[ScF6]³⁻(aq), octahedral, spin multiplicity 1 | ωB97M-V/SMD//B3LYP-D4 with 12 explicit outer waters | net intrinsic atomic orbital charge of the outer-sphere water molecules: -0.68 e
amorphous MoO3 with 4.1 OH per nm² (a model of molybdenum's native oxide), (dimethylamino)trimethylsilane adsorbed, 1.46 nm² cell, gas at 10 Pa | transition-state theory on r²SCAN+rVV10 (remark: not checked against measurements; a lower, reacted state exists; an electron probably moves on adsorption; one patch of a glass that a learned potential made; the adsorbed molecule is an ion) | log10(equilibrium coverage) of the molecularly adsorbed species at 250 °C, as a fraction of sites and with reactions neglected: -5.5
Ir(111) + 1.0 O nm⁻² (terrace), etch step *IrO2 + *O → IrO3(g) (the Ir is an adatom, and takes O from the terrace), periodic surface cell, 1.02 nm² in area | rev-vdW-DF2//r²SCAN+rVV10 (remark: not checked against measurements; the open-shell product is less sure) | E_rxn to the isolated products: 3.66 eV | energy of the desorbed gaseous product relative to its adsorbed state: 2.75 eV
bare Mo(110) versus amorphous Si3N4 with 4.3 NH2 and 4.3 NH per nm², initial uptake of MoCl5 after the inhibitor butyl(dimethylamino)dimethylsilane (100 Pa; a layer with a one-molecule gap in each cell wherever it stays), precursor at 10 Pa | transition-state theory on r²SCAN+rVV10 (no better than guessing on published processes) (remark: this method missed its lab check on sticking probabilities; first steps on ideal surfaces, not a film's selectivity; one patch of a glass that a learned potential made; the slab has a lower form; this approach missed its lab check on selectivity; uptake on Mo(110) is rough; uptake on Si3N4 may be too high) | log10 of the uptake selectivity for Mo(110) over Si3N4 (ratio of rates) at 250 °C: 0.0 | log10 of the uptake selectivity for Mo(110) over Si3N4 (ratio of rates) at 400 °C: 0.1 | log10 of the uptake selectivity for Mo(110) over Si3N4 (ratio of rates) at 550 °C: 0.5